Crystal; Symmetry; System; Functional; Total spin population on the Ga atoms [electrons]; Total spin population on the In atoms [electrons]; Total spin population on the O atoms [electrons]; Total spin population on the Zn atoms [electrons]
IGZO; P2/m, monoclinic; Zn on the In site (Zn_In), Ga and Zn ordered in rows, charge +1, spin 1, on the In site with 6 O at a mean 2.19 Å, about Cs symmetry; PBEsol on HSE06 geometries; -0.01; -0.01; 1.73; 0.30